With WC, we obtain for a freestanding sheet of Ga2SeS (remark: doubtful: it includes the strain energy of another functional's geometry) a ΔE_mix vs. isostructural 2D GaSe and 2D GaS of 4.689 meV atom⁻¹.